DFT results

HSE06 on r2SCAN geometries predicts that an O atom (bonded to 4 Zn at 1.89 to 2.10 Å) in a-InGaZnO (In:Ga:Zn = 1:1:2) (defect-free quenched configuration #6) (remark: such values missed their lab check; a learned potential made the glass) has a ¹⁷O C_Q of -2.19 MHz.